Simulation summary

Calculations on the band of the N-H stretch of weakly hydrogen-bonded NH bonded to Hf and Si (one mode per cell) at the reacting site after the step N-H* + Hf(NMe2)4 → N-Hf(NMe2)3* + HNMe2 on β-phase Si3N4 (0001) surface with areal densities of 6.0 NH2/nm² and 6.0 NH/nm² (1.5 nm² surface cell) with r²SCAN+rVV10 (remark: such values missed their lab check in r2SCAN+rVV10; the product may have lower forms; rough for a hydrogen-bonded group) yield an anharmonic wavenumber (Morse estimate) of 3364 cm-1.

Calculations on the band of the O-H stretch of hydrogen-bonded OH bonded to Si (the lower in wavenumber of 2 such; one mode per cell) at the reacting site after the step Hf-O-H* + SiCl4 → Hf-O-SiCl3* + HCl (earlier: HfCl4 binds at O-H and loses Cl as HCl, then H2O replaces the grafted group's Cl with OH, releasing HCl (three times)) on α-cristobalite SiO2(101) with 4.9 single silanols per nm² (1.6 nm² cell) with r²SCAN+rVV10 (remark: such values missed their lab check in r2SCAN+rVV10; the product may have lower forms; rough for a hydrogen-bonded group) yield an anharmonic wavenumber (Morse estimate) of 3193 cm-1.